Computed values

With DFT (PBEsol), we obtain for polar orthorhombic (Pca21) Hf0.5Zr0.5O2 with Sc on 6.25% of the cation sites and compensating vacancies on 1.56% of the O sites ((111) film at -1% biaxial strain, one quasi-random Hf15Zr15Sc2O63 cell, single domain, axis 1 the long one and 3 along the polarization as counted from fluorite) (remark: not checked against measurements) an e33 piezoelectric coefficient of -1.34 C/m2, an e31 piezoelectric coefficient of -1.03 C/m2, an e32 piezoelectric coefficient of -1.45 C/m2, an e15 piezoelectric coefficient of -0.15 C/m2 and an e24 piezoelectric coefficient of 0.72 C/m2.
Calculations on polar orthorhombic (Pca2_1) ZrO2, Al on 6.25% of cation sites, Ge on 3.12% of cation sites, compensating O vacancies on 1.56% of O sites (mechanically free, single Zr29Al2GeO63 SQS, monodomain, long axis as 1, polarization as 3, sign of P taken from the fluorite reference) with r2SCAN meta-GGA (remark: not checked against measurements; the polar phase is strongly distorted) yield an e33 piezoelectric coefficient of -1.22 C/m2, an e31 piezoelectric coefficient of -1.30 C/m2, an e32 piezoelectric coefficient of -1.81 C/m2, an e15 piezoelectric coefficient of -0.19 C/m2 and an e24 piezoelectric coefficient of 1.05 C/m2.
Calculations on wurtzite AlN with Er on 16.7% of the cation sites (stress-free, one quasi-random Al40Er8N48 cell, single domain) with HSE06 hybrid DFT (remark: not checked against measurements) yield an e33 piezoelectric coefficient of 1.81 C/m2, an e31 piezoelectric coefficient of -0.72 C/m2, an e15 piezoelectric coefficient of -0.35 C/m2 and an e31,f piezoelectric coefficient of a substrate-clamped film of -1.47 C/m2.
With DFT-LDA, we obtain for polar orthorhombic (Pca21) Hf0.5Zr0.5O2 with Mn on 6.25% of the cation sites and compensating vacancies on 3.12% of the O sites (stress-free, one quasi-random Hf15Zr15Mn2O62 cell, single domain, axis 1 the long one and 3 along the polarization as counted from fluorite) (remark: not checked against measurements) an e33 piezoelectric coefficient of -1.35 C/m2, an e31 piezoelectric coefficient of -0.93 C/m2, an e32 piezoelectric coefficient of -1.45 C/m2, an e15 piezoelectric coefficient of -0.10 C/m2 and an e24 piezoelectric coefficient of 0.67 C/m2.